PBEsol + transition-state theory with r²SCAN vibrations predicts that Al-Sc divacancy in Al2Sc (space group Fd-3m) (remark: the same calculation in r2SCAN missed its lab check on diffusion in compounds) has a log10(D_defect / cm² s⁻¹) at 300 °C of -9.7.

PBEsol + transition-state theory with r²SCAN vibrations predicts that the Ni vacancy on Ni/Si-terminated δ-Ni2Si(101) (non-reconstructed surface, lowest-γ termination) (remark: the same calculation in r2SCAN missed its lab check on pure metals' adatoms) has a log10 D of the defect itself, not weighted by its concentration, in cm²/s at 300 °C across [010] of -15.0, a log₁₀ δD (surface mass transport, cm³/s, 100 °C, across [010], stoichiometric) of -36.8, a log₁₀ δD (surface mass transport, cm³/s, 300 °C, across [010], stoichiometric) of -26.8 and a log₁₀ δD (surface mass transport, cm³/s, 400 °C, across [010], stoichiometric) of -24.0.

r²SCAN + transition-state theory with r²SCAN vibrations gives a silicon monovacancy in ScSi (space group Cmcm) (remark: this method missed its lab check on diffusion in compounds; a lower path may exist) a log10 D_d ∥ b (defect diffusivity in cm²/s, T = 300 °C) of -35.0.

RPBE + transition-state theory with r²SCAN vibrations predicts that the Co adatom on Si-terminated fluorite CoSi2(311) (non-reconstructed surface, lowest-γ termination) (remark: the same calculation in r2SCAN missed its lab check on pure metals' adatoms; its lowest form is Si vacancy plus Si adatom plus Co adatom; the vibrations may not be converged with the k-points; the vibrations' electronic state is unsure; this ideal face wouldn't be stable in equilibrium) has a log10 of the [0-11]-direction defect diffusion coefficient in cm²/s at 300 °C of -13.6, a log10 [δ_sD_s (cm³/s)] along [0-11], 100 °C, stoichiometric compound of -33.1, a log10 [δ_sD_s (cm³/s)] along [0-11], 300 °C, stoichiometric compound of -25.6 and a log10 [δ_sD_s (cm³/s)] along [0-11], 400 °C, stoichiometric compound of -23.4.

PBEsol + transition-state theory with r²SCAN vibrations predicts that the aluminum adatom on the mixed aluminum–copper-terminated (20-1) face of CuAl in the C2/m structure (ideal cut, cell with β = 125°) (remark: the same calculation in r2SCAN missed its lab check on pure metals' adatoms; another, rearranged cut of this plane is lower; this ideal face wouldn't be stable in equilibrium) has a log10 D of the defect itself, not weighted by its concentration, in cm²/s at 300 °C across [0-10] of -12.3.

RPBE + transition-state theory with r²SCAN vibrations gives Al vacancy in Al3Hf (space group I4/mmm) (D022 structure) (remark: the same calculation in r2SCAN missed its lab check on diffusion in compounds) a log10 of the basal-plane defect diffusion coefficient in cm²/s at 300 °C of -10.4.

PBEsol + transition-state theory with r²SCAN vibrations gives Si on Ru's site paired with one Ru vacancy in Ru2Si (space group Pnma) (remark: the same calculation in r2SCAN missed its lab check on diffusion in compounds; a lower path may exist) a log10(D_defect,a / cm² s⁻¹) at 300 °C of -16.7.

PBEsol + transition-state theory with r²SCAN vibrations gives Li on Al's site paired with one Al vacancy in Al3Li (space group Pm-3m) (remark: the same calculation in r2SCAN missed its lab check on diffusion in compounds) a log10(D_defect / cm² s⁻¹) at 300 °C of -8.1.

r²SCAN + transition-state theory with r²SCAN vibrations predicts that V_Al-V_Nb divacancy in Al3Nb (space group I4/mmm) (D0_22 structure) (remark: this method missed its lab check on diffusion in compounds; a lower path may exist; uses lower magnetic states in which it wasn't relaxed) has a log10 of the basal-plane defect diffusion coefficient in cm²/s at 300 °C of -25.3.

r²SCAN + transition-state theory with r²SCAN vibrations gives a silicon monovacancy in Rh2Si (space group Pnma) (remark: this method missed its lab check on diffusion in compounds; a lower path may exist) a log10 D_d ∥ c (defect diffusivity in cm²/s, T = 300 °C) of -27.9.

r²SCAN + transition-state theory with r²SCAN vibrations predicts that the silicon adatom on the niobium/silicon-terminated (11-20) face of C40-type NbSi2 (non-reconstructed surface, lowest-γ termination) (remark: this method missed its lab check on pure metals' adatoms; this ideal face wouldn't be stable in equilibrium) has a log10 of the [001]-direction defect diffusion coefficient in cm²/s at 300 °C of -14.3.

RPBE + transition-state theory with r²SCAN vibrations predicts that the La adatom on La-terminated C15 Al2La(331) (ideal cut, lowest-energy termination) (remark: the same calculation in r2SCAN missed its lab check on pure metals' adatoms; its lowest form is La on Al's site plus Al adatom; a lower path may exist; uses lower magnetic states in which it wasn't relaxed; this ideal face wouldn't be stable in equilibrium) has a log10 D of the defect itself, not weighted by its concentration, in cm²/s at 300 °C across [-110] of -15.3.